{"compound": "TaNbI6Br2", "space_group": "C2", "method": "r2SCAN+D3(BJ)", "energy of mixing from TaI3Br and NbI3Br in the C2/m structure [meV/atom]": -2.195}